With r2SCAN, we obtain for the LaPt2Zn2(100) surface [I4/mmm, No. 139] (film 8.0 angstroms in thickness) a WF of 3.75 eV. With r2SCAN+rVV10, we obtain for the TlFeS2(100) surface [C2/m, No. 12] (film 10.1 angstroms in thickness) (remark: not the ground state; doubtful: this method may have relaxed the cell to another structure than the given one) a WF of 4.17 eV. Calculations on the (101) surface of La3W2N6 [I4/mmm] (11.7 Å film) with r2SCAN+SOC yield a WF of 2.80 eV. With HSE06, we obtain for the (100) surface of Fe4ZnGa [C2/m] (3.5 Å film) (remark: doubtful) a WF of 3.33 eV. Calculations on the FePt2(001) surface [I4/mmm, No. 139] (film 5.7 angstroms in thickness) with HSE06 (remark: doubtful) yield a WF of 5.12 eV. With LDA, we obtain for the (100) surface of Ga5Ge [Cmmm] (11.7 Å film) a WF of 4.46 eV. With HSE12s, we obtain for the Hf5Fe4Pd(110) surface [P4/mmm, No. 123] (film 8.7 angstroms in thickness) a WF of 4.32 eV. Calculations on the (001) surface of YCo2In [Pmma] (14.1 Å film) with HSE06 (remark: doubtful) yield a WF of 4.26 eV. With r2SCAN, we obtain for the (010) surface of Sc6Sb3AsSe2 [C2/m] (5.9 Å film) a WF of 3.81 eV. Calculations on the β-platinic oxide(100) surface [Pnnm, No. 58] (film 8.9 angstroms in thickness) with LDA yield a WF of 6.98 eV. With r2SCAN, we obtain for the Pd5Cu2Sb(100) surface [I4/mmm, No. 139] (film 6.1 angstroms in thickness) a WF of 4.70 eV. With WC, we obtain for the Ag3Cd2BiO6(010) surface [C2/m, No. 12] (film 15.2 angstroms in thickness) (remark: doubtful) a WF of 5.22 eV. Calculations on the HfAsP(100) surface [P4/nmm, No. 129] (film 7.2 angstroms in thickness) with HSE06 yield a WF of 4.54 eV. Calculations on the (100) surface of BaYb2NiO5 [Immm] (3.7 Å film) with LDA (remark: doubtful) yield a WF of 4.23 eV. Calculations on the SrPdAgAs2(100) surface [P4/nmm, No. 129] (film 6.6 angstroms in thickness) with vdW-DF yield a WF of 4.03 eV. With PBEsol, we obtain for the (100) surface of Hf2CuGa2 [P4/mbm] (12.7 Å film) a WF of 4.03 eV. Calculations on the MnCuGa(10-10) surface [P-62m, No. 189] (film 20.1 angstroms in thickness) with mBEEF yield a WF of 4.47 eV. With HSE12s, we obtain for the La2CoPtGe4(110) surface [Amm2, No. 38] (film 6.1 angstroms in thickness) a WF of 3.92 eV. Calculations on the MoIr4Cu3Al4(100) surface [C2, No. 5] (film 8.1 angstroms in thickness) with r2SCAN yield a WF of 4.74 eV. Calculations on the HfNbPd(100) surface [P4/nmm, No. 129] (film 6.8 angstroms in thickness) with HSE06 yield a WF of 3.43 eV. With HLE17, we obtain for the CuSnSb2(110) surface [I-42d, No. 122] (film 6.5 angstroms in thickness) a WF of 5.63 eV. With PBEsol, we obtain for the (010) surface of Nb5Al [Cmmm] (6.8 Å film) a WF of 4.88 eV. Calculations on a (11-20)-oriented film of MgYAu4Zn2 (roughly 9 Å in thickness, outermost Au sites occupied by Cu) with r2SCAN yield a WF of 3.71 eV. Calculations on the SrRuP(100) surface [P4/nmm, No. 129] (film 10.0 angstroms in thickness) with r2SCAN yield a WF of 3.33 eV.